Computed values

Crystal, Symmetry, System, Functional, Remark, Result
O3RbRu, No. 14, on the lattice of KRuO3, r2SCAN, doubtful, largest local spin magnetic moment μ_spin 0.643 μB
KLiPTl, No. 160, -, PET-OMAD-S (machine-learned potential), -, V/N 25.9 Å3/atom
ordered Cd0.125Zn0.875Se, No. 156, -, r2SCAN-L, doubtful: it includes the strain energy of another functional's geometry, ΔE_f -0.76 eV per atom
Cu2Nb, No. 71, -, r2SCAN, -, ΔE_f 0.12 eV per atom
Co2HfP2, No. 139, -, optPBE-vdW, -, "density of states N(E) averaged over approximately E_F ± 0.2 eV 0.474 states/eV per atom; spin polarisation in the vicinity of the Fermi level -14.49 %; largest local spin magnetic moment μ_spin 0.496 μB; magnetocrystalline anisotropy energy (positive for an easy axis) 0.030 meV/atom; MCA energy density (+ easy axis, − easy plane) 0.370 MJ/m³; orbital moment of the most magnetic element 0.024 μB"
CoPdTi2, Pm, -, EAM (force field), doubtful: it relaxed to a cell whose proportions differ from the given one's by over 8%, lowest Γ-point phonon frequency excluding acoustic modes (imaginary reported as negative) 90.14 cm^-1
ordered CaIn0.5Ga0.5N, No. 99, -, PBEsol, -, ΔE_f -0.73 eV per atom
rammelsbergite (nickel diarsenide), No. 58, +0.75% biaxial strain in the (001) plane, optB88-vdW, -, density of states N(E) averaged over approximately E_F ± 0.2 eV 0.411 states/eV per atom
In2PbSe2Te2, No. 119, -, PBEsol, -, V/N 29.7 Å3/atom
Lu2S3 (lutetium sulfide), No. 166, "+2% biaxial strain in the (0001) plane, other dimensions held", r2SCAN+D3(BJ), -, effective mass of electrons 0.63 m_0
AlB2LuO6, No. 148, +2.4% biaxial strain in the (0001) plane, HSE06, -, (0001) out-of-plane strain -2.055 %
VS2 (vanadium disulfide), No. 160, on the lattice of TaS2, rev-vdW-DF2, -, magnetic moment per atom 0.26 μB/atom
RbMg4Bi3, P4/mmm, -, r2SCAN+D4, doubtful, static dielectric constant κ 15.2
Hg3Se5TeZn3, No. 156, -, HSE06, doubtful: it includes the strain energy of another functional's geometry, ΔE_f -0.53 eV per atom
C7Ta4Zr3, No. 160, -4.5% biaxial strain in the (0001) plane, r2SCAN, -, (0001) out-of-plane strain 2.875 %
CdMoPt2, No. 123, -, PET-OMat-S (machine-learned potential), -, bulk modulus B 172 GPa
ordered In0.6Al0.4P0.6As0.4, No. 160, at 4 GPa, r2SCAN, -, hole effective mass (harmonic mean over directions) 0.250 m_0
ordered Li0.5Na0.5PbCl3, No. 146, -, SevenNet-l3i5 (machine-learned potential), -, bulk modulus B 19 GPa
Au4TiZn3, No. 141, -, PBEsol, -, V/N 15.7 Å3/atom
chalcopyrite magnesium silicon phosphide, No. 122, -0.5% uniaxial strain along [100], HSE06, -, threshold energy for strong absorption (10 per micrometer) 3.554 eV; R(589 nm) 23.87 %; index of refraction at 589 nm 2.911; extinction coefficient at 589 nm 0.000; index of refraction at 193 nm 2.325; extinction coefficient at 193 nm 2.644
rhombohedral lanthanum chromite, -, +3% biaxial strain in the (10-10) plane, mBJ, -, magnetic moment per atom 0.00 μB/atom
C2H8ClNOGe, P-1, -, HSE06+D3, -, length of lattice vector a 5.849 Å; unit-cell parameter b 6.551 Å; lattice parameter c 8.979 Å; ρ_calc 1.764 g/cc; nearest-neighbor distance averaged over all atoms 1.312 Å; min. H–1NN distance 1.089 Å
LiTiIrSn, F-43m, -, optPBE-vdW, -, calculated VBM–CBM gap 0.97 eV
O3PtSr, No. 74, -, HSEsol, -, calculated smallest direct gap 1.388 eV
CrLi3O8, No. 121, -, RS-DDH, -, largest local spin magnetic moment μ_spin 1.396 μB
CrRh6Y, No. 123, -, LDA, without LO-TO splitting, highest phonon wavenumber at q = 0 (without LO–TO splitting) 257 cm^-1
SiTe2, Pa-3, "+1.6% uniaxial strain along [111], other dimensions held", HISS, -, calculated VBM–CBM gap 0.00 eV
Ag2Te2S, C2/m, -3% uniaxial strain along [010], PBEsol, -, calculated VBM–CBM gap 0.00 eV
Zr4Mo2C3, P3m1, -, SCAN, doubtful: it includes the strain energy of another functional's geometry, ΔE_f -0.48 eV per atom
Cd5Sc4Zr, No. 123, -, BEEF-vdW, -, V/N 22.5 Å3/atom
MgNb2S4, No. 58, -, PBEsol, -, ΔE_f -1.36 eV per atom
ordered MgHf0.5Zr0.5N2, No. 10, -, HSE06, doubtful, effective mass of electrons 0.35 m_0